Simulation summary

MoH3Cl2···AlH2Cl product complex formed by gas-phase ligand exchange between MoH2Cl3 and AlH3, multiplicity: doublet; ωB97X-V; Mo–Al bond length (additional bond between the reactants): 2.95 angstrom; Mo-Al MBO (additional reactant–reactant bond): 0.26; Mo–H bond length (additional bond between the reactants): 1.81 angstrom; Mo-H MBO (additional reactant–reactant bond): 0.50; Cl–Al bond length (additional bond between the reactants): 2.27 angstrom; Cl-Al MBO (additional reactant–reactant bond): 0.64